Simulation summary

At the HSEsol level, a neutral N vacancy in Sc2InN (Cmcm) (32-atom cell) shows a density of states within about 0.4 eV of the Fermi energy of 0.474 states/eV per atom.
According to r2SCAN+D3(BJ)-ATM, a neutral silver vacancy (site 3 of 4) in Au4Ag7Sb (C2/m, no. 12) (36-atom cell) has a density of states within about 0.4 eV of the Fermi energy of 0.254 states/eV per atom.
According to WC, a neutral sulfur vacancy in a sheet of RuS (36-atom cell) has a density of states within about 0.4 eV of the Fermi energy of 0.544 states/eV per atom.
At the PBEsol level, a neutral Rh-on-V antisite in Hf2V3Rh (R-3m) (24-atom cell) shows a density of states within about 0.4 eV of the Fermi energy of 0.919 states/eV per atom.
According to vdW-DF, a neutral Cu vacancy in LaCuO3 (R-3c) (40-atom cell) has a density of states within about 0.4 eV of the Fermi energy of 0.328 states/eV per atom.
According to PBEsol, a titanium-on-vanadium substitution in VMo3 (Fm-3m, no. 225) (1 in 8) has a density of states within about 0.4 eV of the Fermi energy of 0.567 states/eV per atom.
At the HSE06 level, a neutral selenium antisite on the chromium site (site 2 of 2) in Cr3Se4 (P-1, no. 2) (28-atom cell) shows a density of states within about 0.4 eV of the Fermi energy of 0.119 states/eV per atom, a spin polarisation near the Fermi level of 30.79 %, a total magnetization of the cell of 4 μ_B and a largest on-site spin moment of 3.283 μ_B.
According to PBEsol, an aluminum-on-silicon substitution in TaNiSi (R-3m, no. 166) (1 in 8) has a density of states within about 0.4 eV of the Fermi energy of 0.566 states/eV per atom.
At the HSEsol level, Sc4ZnN3 (P6_3/mmc, no. 194) shows a density of states within about 0.4 eV of the Fermi energy of 0.277 states/eV per atom.
According to r2SCAN, a gold-on-palladium substitution (site 3 of 4) in WPd9Zn2 (P4/mmm, no. 123) (5.56% Au) has a density of states within about 0.4 eV of the Fermi energy of 0.579 states/eV per atom.
At the r2SCAN level, a neutral Mg-on-Pd antisite (site 1 of 4) in Mg2Pd9Au (P4/mmm) (24-atom cell) shows a density of states within about 0.4 eV of the Fermi energy of 0.719 states/eV per atom.
According to PBEsol, a neutral tungsten vacancy (site 4 of 6) in HfTiW14 (Cmmm, no. 65) (32-atom cell) has a density of states within about 0.4 eV of the Fermi energy of 0.578 states/eV per atom.
At the r2SCAN level, MnFeAl (P4/nmm, no. 129) (remark: doubtful: it relaxed to a cell whose proportions differ from the given one's by over 8%) shows a density of states within about 0.4 eV of the Fermi energy of 0.677 states/eV per atom, a spin polarisation near the Fermi level of 5.65 % and a largest on-site spin moment of 2.597 μ_B.
At the LDA level, Sc2TeSe (R-3m, no. 166) shows a density of states within about 0.4 eV of the Fermi energy of 0.598 states/eV per atom.
According to HSE06, a neutral Rh vacancy in LaRhPdGa2 (P4/nmm) (30-atom cell) has a density of states within about 0.4 eV of the Fermi energy of 0.433 states/eV per atom.
According to r2SCAN+rVV10, a zinc-on-aluminum substitution in La6Al2NO (Fm-3m, no. 225) (1 in 8) has a density of states within about 0.4 eV of the Fermi energy of 0.553 states/eV per atom.
According to HSEsol, the neutral oxygen interstitial in CrPd3 (Fmmm, no. 69) (32-atom cell) has a density of states within about 0.4 eV of the Fermi energy of 0.618 states/eV per atom, a spin polarisation near the Fermi level of -13.72 %, a total magnetization of the cell of 1.667 μ_B and a largest on-site spin moment of 3.611 μ_B.
According to SOGGA, Y8Sb3Te4 (C2/m, no. 12) has a density of states within about 0.4 eV of the Fermi energy of 0.487 states/eV per atom.
According to HISS, a nickel-on-platinum substitution (10-fold site) in MoPt2Si3 (Pmc2_1, no. 26) (1 in 8) has a density of states within about 0.4 eV of the Fermi energy of 0.151 states/eV per atom.
At the HSE06 level, a neutral tellurium vacancy (site 1 of 3) in Sc5SbTe5 (P-1, no. 2) (33-atom cell) shows a density of states within about 0.4 eV of the Fermi energy of 0.449 states/eV per atom.
At the PBEsol level, an antimony-on-platinum substitution in B20 PtAl (1 in 16) shows a density of states within about 0.4 eV of the Fermi energy of 0.243 states/eV per atom.
According to rev-vdW-DF2, a lithium-on-gold substitution in Nb6RuAu (Pm-3, no. 200) (1 in 4) has a density of states within about 0.4 eV of the Fermi energy of 0.831 states/eV per atom.
According to r2SCAN+rVV10, a tin-on-magnesium substitution (13-fold site) in Mg2Ga (P-62m, no. 189) (1 in 18) (remark: doubtful) has a density of states within about 0.4 eV of the Fermi energy of 0.307 states/eV per atom.
According to r2SCAN, a selenium-on-carbon substitution (site 2 of 2) in Lu4B3C4 (P2/m, no. 10) (1 in 16) has a density of states within about 0.4 eV of the Fermi energy of 0.194 states/eV per atom.